Computed values

uncovered (0001) face of ruthenium, band of the symmetric C-H stretch of CH3 bonded to N (mixed with the symmetric C-H stretch of CH2 bonded to N and Ru; one mode per cell) at the reacting site after the step NMe2* → MeN=CH2* + H* (earlier: NMe2 is adsorbed alone), 1.0 nm² surface cell / rev-vdW-DF2 (remark: such values missed their lab check in r2SCAN+rVV10; the product may have lower forms) / harmonic vibrational frequency: 2859 cm^-1
A-lanthanum oxide, Al–vacancy complex (AlLa–VLa), charge -3, C1 but nearly Cs symmetry, local vibrational mode: the 3rd highest of 4 / PBEsol at r2SCAN's lattice (remark: its lab check passed, but had no case like this) / harmonic frequency: 608 cm^-1
bare GaN(10-10), band of the antisymmetric N-C stretch of CH3 bonded to N (one mode per cell) at the reacting site after the step SiMe3(NMe2) → SiMe3* + NMe2*, 1.0 nm² cell / r2SCAN+rVV10 (remark: the product may have lower forms) / harmonic vibrational frequency: 1179 cm^-1 / ω_harm (D in place of H): 1175 cm^-1
amorphous SiO2 slab bearing 4.1 OH per square nanometer of surface, band of the rock of CH3 bonded to N (mixed with the rock of CH3 bonded to C; rock of CH2 bonded to C and N; the lower in wavenumber of 2 such; 4 modes per cell) at the reacting site before the step (O)2Hf(NEtMe)2* + H2O → (O)2Hf(NEtMe)(OH)* + HNEtMe (earlier: Hf(NEtMe)4 binds at O-H and loses NEtMe as HNEtMe, then the grafted group loses NEtMe as HNEtMe to another O-H), 1.5 nm² surface cell / rev-vdW-DF2 (remark: such values missed their lab check in r2SCAN+rVV10; one small patch, and a learned potential made the glass) / intensity-weighted ⟨ν̃_harm⟩: 1104 cm^-1
otherwise H-covered Si(110), band of the antisymmetric Ge-Cl stretch of Cl bonded to Ge (2 modes per cell) at the reacting site after the step GeCl4(g) → GeCl3* + Cl* (at two bonded surface atoms (bare Si and bare Si)), 1.3 nm² cell / rev-vdW-DF2 (remark: the product may have lower forms) / intensity-weighted ⟨ν̃_harm⟩: 376 cm^-1
amorphous InGaZnO4 slab bearing 6.9 OH per square nanometer of surface, band of the twist of SiH2 bonded to N and O (mixed with the C-C stretch of CH3 bonded to C; one mode per cell) at the reacting site before the step O-SiH2(NHtBu)* + H2O → O-SiH2(OH)* + tBuNH2 (earlier: SiH2(NHtBu)2 binds at O-H and loses NHtBu as tBuNH2), 1.2 nm² surface cell / GGA-PBEsol (remark: such values missed their lab check in r2SCAN+rVV10; one small patch, and a learned potential made the glass) / harmonic vibrational frequency: 781 cm^-1
zinc oxide, Na–S complex (NaZn–SO), charge +1, C1 symmetry, local vibrational mode: the 2nd highest of 3 found about its light atoms, in a phonon gap / r²SCAN (remark: its lab check passed, but had no case like this) / harmonic frequency: 313 cm^-1 / harmonic vibrational wavenumber after ³²S → ³⁴S isotopic substitution at the S atom of the defect: 307 cm^-1
bare Ir(111), band of the umbrella of CH3 bonded to O (one mode per cell) at the reacting site before the step OMe* + H* → MeOH (earlier: MeOH dissociates at a bond to H), 1.0 nm² cell / rev-vdW-DF2 (remark: such values missed their lab check in r2SCAN+rVV10) / harmonic vibrational frequency: 1373 cm^-1
cubic diamond (carbon), C–C complex (C_i–C_i), charge 0, C1 symmetry, local vibrational mode: the 3rd highest of 5 found about its light atoms, mostly of atoms other than the defect's C and C / r²SCAN (remark: the defect has a further local mode, which wasn't calculated) / harmonic frequency: 1736 cm^-1 / harmonic wavenumber for ¹²C → ¹³C isotopic substitution at both C sites of the defect: 1730 cm^-1 / ω_harm (¹²C → ¹³C at one C 1.28 Å from defect C): 1704 cm^-1
(10-10) face of beta-Si3N4 carrying 4.5 NH2 sites and 4.5 NH sites per nm², band of the bend of NH bonded to two Si (one mode per cell) at the reacting site after the step N-H* + SiMe3(NMe2) → N-SiMe3* + HNMe2, 1.3 nm² surface cell / GGA-PBEsol (remark: such values missed their lab check in r2SCAN+rVV10; the product may have lower forms) / harmonic vibrational frequency: 1255 cm^-1
cadmium telluride, P–P complex (PTe–PTe), charge +2, C1 symmetry, local vibrational mode: the highest of 7 found about its light atoms, shared by the defect's P and P / RPBE at r2SCAN's lattice / vibrational wavenumber in the harmonic approximation using a cell with 64 sites and a single k point: 425 cm^-1
hydroxylated m-HfO2(-111) (2.3 terminal OH and 2.3 μ-OH per nm²), band of the C-H stretch of CH3 bonded to Al and Hf (the lower in wavenumber of 2 such; one mode per cell) at the reacting site after the step O-H* + AlMe3 → O-AlMe2* + CH4, 1.3 nm² surface cell / GGA-PBEsol (remark: such values missed their lab check in r2SCAN+rVV10; the product may have lower forms) / harmonic vibrational frequency: 2879 cm^-1
alpha-alumina in #167, C–F complex (CAl–FO), charge +3, C1 symmetry, local vibrational mode: the highest of 3 / RPBE at r2SCAN's lattice (remark: its lab check passed, but had no case like this) / harmonic frequency: 1378 cm^-1
monoclinic gallium oxide, Si–Zn complex (SiGa–ZnGa), charge +1, at a 4-fold site of Ga, C1 symmetry, local vibrational mode: the highest of 4, mainly a stretch of O-Si / PBEsol at r2SCAN's lattice (remark: its lab check passed, but had no case like this) / harmonic frequency: 898 cm^-1
uncovered (110) face of molybdenum, loss peak (mostly the umbrella of CH3 bonded to N) in the infrared difference spectrum (after less before, reacting groups only, field normal to the surface, 20 cm-1 line width) of the step NMe2* → NMe* + CH3* (earlier: NMe2 is adsorbed alone), 1.1 nm² surface cell / r2SCAN+rVV10 (remark: such values missed their lab check in r2SCAN+rVV10; the product may have lower forms) / harmonic vibrational frequency: 1449 cm^-1
bare Al(111), band of the C-H stretch of CH bonded to Al and two C (mixed with the C-H stretch of CH bonded to two C; one mode per cell) at the reacting site after the step RuCp2 → Ru(C5H5)* + C5H5*, 1.1 nm² cell / r2SCAN+rVV10 (remark: such values missed their lab check in r2SCAN+rVV10; the product may have lower forms) / harmonic vibrational frequency: 3161 cm^-1 / band position with Morse anharmonic correction: 3034 cm^-1 / ω_harm (D in place of H): 2330 cm^-1
aluminum nitride, Si–N complex (Si_Al–N_i), charge +1, Cs symmetry, local vibrational mode: the highest of 2, mainly a stretch of N-N / HSE06 at r2SCAN's lattice / harmonic frequency: 1420 cm^-1